monolayer H-MoTe2 on a monolayer of polar CuGaP2Se6 (√3×√3 on 1×1 cells, rotated by 30°, the polar layer strained to fit, the polar layer's dipole away from H-MoTe2, which lies on its side without the Cu) was studied in rev-vdW-DF2 with spin-orbit coupling (remark: not checked against measurements; the polarity is only the starting one, as the polar layer doesn't keep both), where its VBM w.r.t. upper vacuum, at Γ (folded supercell zone) equals -4.975 eV, its fraction of the VBM state localized on layer 1 from the bottom equals 1 %, its fraction of the VBM state localized on layer 2 from the bottom equals 99 %, its conduction band minimum relative to the vacuum above (at K in the supercell's folded zone) equals -4.408 eV, its layer-projected weight of the conduction band minimum (CBM) on layer 1 from the bottom equals 95 % and its layer-projected weight of the conduction band minimum (CBM) on layer 2 from the bottom equals 5 %.
Within LDA, an antiparallel GaSe-type InS/SnSe2 heterobilayer (InS on top) in AbC/BaaB stacking (sites lettered from the bottom, anions in capitals, strained to a common lattice) (remark: not checked against measurements) is found to have a valence-band maximum (VBM) vs. vacuum above the slab of -6.214 eV and an energy of the conduction band bottom with the top-side vacuum level set to zero of -5.548 eV.
Within PBEsol with spin-orbit coupling, α-In2Se3-type monolayer Ga2SSe2 (S-Ga-Se-Ga-Se, bottom to top) (relaxed from a polar start, fourfold metal below and sixfold above) (remark: not checked against measurements) is found to have a VBM with respect to the top-side vacuum level (at 0.28 of the way from Γ to M) of -5.854 eV and a conduction band edge at Γ with respect to the vacuum level above the slab of -5.179 eV.
Within optB86b-vdW, a parallel bilayer of CdI2-type ZnCl2 on GaS in AbbA CaB stacking (sites lettered from the bottom, anions in capitals, strained to a common lattice) (remark: not checked against measurements) is found to have a valence-band maximum (VBM) vs. vacuum above the slab of -6.327 eV and an energy of the conduction band bottom with the top-side vacuum level set to zero of -3.819 eV.
an antiparallel bilayer of Bi2Se3 in AbCaB CbAcB stacking (sites lettered from the bottom, anions in capitals) was studied in LDA (remark: not checked against measurements), where its valence-band maximum (VBM) vs. vacuum above the slab equals -5.705 eV and its energy of the conduction band bottom with the top-side vacuum level set to zero equals -5.280 eV.
Within rev-vdW-DF2, a bilayer of α-In2Se3-type Al2Te3 (fourfold side down) in AbBcA BcCaB stacking (sites lettered from the bottom, anions in capitals) (remark: not checked against measurements; rough, as the gap is nearly or fully closed) is found to have a valence-band maximum (VBM) vs. vacuum above the slab of -5.703 eV and an energy of the conduction band bottom with the top-side vacuum level set to zero of -5.670 eV.
a bilayer of MoSiGeN4 (N-Ge-N-Mo-N-Si-N from the bottom) on MoSi2N4 in AbBcBbA CaAbAaC stacking (sites lettered from the bottom, anions in capitals, strained to a common lattice) was studied in HSE06 on r2SCAN+rVV10 geometries (remark: not checked against measurements), where its Γ-point valence band edge referenced to the upper vacuum level equals -5.274 eV, its fraction of the VBM state localized on layer 1 from the bottom equals 98 %, its fraction of the VBM state localized on layer 2 from the bottom equals 2 %, its K-valley conduction band edge Ec relative to the vacuum level on the upper side equals -3.625 eV, its layer-projected weight of the conduction band minimum (CBM) on layer 1 from the bottom equals 0.00 % and its layer-projected weight of the conduction band minimum (CBM) on layer 2 from the bottom equals 100 %.
R-type (parallel) bilayer GaS with the stacking sequence AbbA BccB (under a vertical pressure of 4 GPa, sites lettered from the bottom, anions in capitals) was studied in rev-vdW-DF2 with spin-orbit coupling (remark: not checked against measurements), where its VBM with respect to the top-side vacuum level (at 0.17 of the way from Γ to M) equals -5.907 eV, its fraction of the VBM state localized on layer 1 from the bottom equals 49 %, its fraction of the VBM state localized on layer 2 from the bottom equals 51 %, its M-valley conduction band edge Ec relative to the vacuum level on the upper side equals -4.117 eV, its layer-projected weight of the conduction band minimum (CBM) on layer 1 from the bottom equals 51 % and its layer-projected weight of the conduction band minimum (CBM) on layer 2 from the bottom equals 49 %.
Within LDA, an SnS-type monolayer of Si2STe (Si and S above, Si and Te below) (relaxed from a polar start) (remark: not checked against measurements; another form is lower than the polar one) is found to have a valence-band maximum (VBM) vs. vacuum above the slab of -4.236 eV and an energy of the conduction band bottom with the top-side vacuum level set to zero of -3.860 eV.
a bilayer of ZrSSe (S-Zr-Se from the bottom) on SnS2 in AbC BaC stacking (sites lettered from the bottom, anions in capitals, strained to a common lattice) was studied in rev-vdW-DF2 (remark: not checked against measurements), where its valence-band maximum (VBM) vs. vacuum above the slab equals -5.979 eV and its energy of the conduction band bottom with the top-side vacuum level set to zero equals -5.515 eV.
a ZrSSe (S-Zr-Se from the bottom) on SnSe2 bilayer in AbC AbC stacking (sites lettered from the bottom, anions in capitals, strained to a common lattice) was studied in HSE06 on r2SCAN+rVV10 geometries (remark: not checked against measurements), where its VBM with respect to the top-side vacuum level (at 0.24 of the way from Γ to M) equals -6.483 eV, its fraction of the VBM state localized on layer 1 from the bottom equals 99 %, its fraction of the VBM state localized on layer 2 from the bottom equals 1 %, its M-valley conduction band edge Ec relative to the vacuum level on the upper side equals -5.143 eV, its layer-projected weight of the conduction band minimum (CBM) on layer 1 from the bottom equals 56 % and its layer-projected weight of the conduction band minimum (CBM) on layer 2 from the bottom equals 44 %.
Within HSE06 on r2SCAN+rVV10 geometries, a bilayer of HfSSe (Se-Hf-S from the bottom) on SnS2 in AbC BaC stacking (sites lettered from the bottom, anions in capitals, strained to a common lattice) (remark: not checked against measurements) is found to have a Γ-point valence band edge referenced to the upper vacuum level of -6.315 eV, a fraction of the VBM state localized on layer 1 from the bottom of 0.00 %, a fraction of the VBM state localized on layer 2 from the bottom of 100 %, a M-valley conduction band edge Ec relative to the vacuum level on the upper side of -4.969 eV, a layer-projected weight of the conduction band minimum (CBM) on layer 1 from the bottom of 95 % and a layer-projected weight of the conduction band minimum (CBM) on layer 2 from the bottom of 5 %.